Crystal  Case  Functional  Remark  E_f at the electrode Fermi level, relative to fcc Al and hcp Ti [eV]
Ti site occupied by Al in a stack of amorphous HfO2 between two TiN(001) contacts with an extra 5.2 O per nm²  distance to the outermost electrode plane 0.9 Å, interface 1, neighbours: 5 N, 1 O, sheet density 8.6×10¹³ cm⁻²  GGA-PBEsol  one site in one model; the defect moves or rebonds away from this site; includes another atom's leaving its site; includes a wider rearrangement of the stack; not checked against measurements  1.07